clean Ru(0001) surface, reaction Hf(NEtMe)4 → C12H31HfN4* + H* (by C-H scission; Hf(NEtMe)4 = tetrakis(ethylmethylamido)hafnium) at a full inhibitor layer of acetylacetone (enol) (bound by Hacac → C5H7O2* + ½ H2; 2.5 per nm²), less one molecule per cell,, slab cell with a surface area of 1.57 nm²
functional: r2SCAN+rVV10
d_TS(C–H), reacting atoms: 1.74 Å
d_TS(H–Ru), reacting atoms: 1.95 Å
d_TS(C–Ru), reacting atoms: 3.02 Å

clean W(110) surface, reaction Ru(EtCp)2 → C14H17Ru* + H* (by C-H scission; Ru(EtCp)2 = bis(ethylcyclopentadienyl)ruthenium) at a full inhibitor layer of 3-hexyne (bound by hexyne → C6H9* + ½ H2; 3.4 per nm²), less one molecule per cell,, slab cell with a surface area of 1.48 nm²
functional: r2SCAN+rVV10
d_TS(C–H), reacting atoms: 1.60 Å
d_TS(H–W), reacting atoms: 1.82 Å
d_TS(C–W), reacting atoms: 2.46 Å